Computed values

crystal	symmetry	case	functional	remark	highest Γ-point phonon frequency [cm⁻¹]
rhombohedral C₄F₆	R3̄m	+3% biaxial strain in the (0001) plane, other dimensions held	r2SCAN+D3(BJ)	without LO-TO splitting	2386